When the band of the Ge-Si stretch of SiH3 bonded to Ge (2 modes per cell) at the reacting site after the step Si2H6(g) → SiH3* + SiH3* (at the two atoms of one dimer (bare Ge and bare Ge)) on Ge(001)-(2×1):H surface (termination intact outside the sites involved) (2.6 nm² surface cell) is calculated with r2SCAN+rVV10 (remark: the product may have lower forms), the intensity-weighted centroid of the harmonic frequencies is 346 1/cm and the harmonic wavenumber after deuteration (H → D) is 334 1/cm. When the band of the O-H stretch of weakly hydrogen-bonded OH bonded to Si (2 modes per cell) at the reacting site before the step O-H* + Mo(NtBu)2(NMe2)2 → O-Mo(NtBu)2(NMe2)* + HNMe2 on OH-terminated α-cristobalite SiO2(101) with 4.9 single Si-OH groups per nm² (1.6 nm² surface cell) is calculated with r2SCAN+rVV10 (remark: such values missed their lab check in r2SCAN+rVV10), the intensity-weighted centroid of the harmonic frequencies is 3697 1/cm and the harmonic wavenumber after deuteration (H → D) is 2693 1/cm. When the In–N complex (InSi–NSi) in diamond cubic silicon (Fd-3m) (charge 0, C3v symmetry, local vibrational mode: the only one, 2-fold degenerate) is calculated with DFT-r2SCAN, the harmonic vibrational frequency is 562 1/cm, the harmonic mode frequency ω (64-site supercell, Brillouin zone sampled at one point) is 552 1/cm and the harmonic vibrational frequency with the defect's ¹⁴N replaced by ¹⁵N is 548 1/cm. When the C–O complex (CSi–ON) in β-silicon nitride (charge +1, Cs symmetry, local vibrational mode: the highest of 3, mainly a stretch of N-C) is calculated with HSE06 at r2SCAN's lattice, the harmonic vibrational frequency is 1317 1/cm.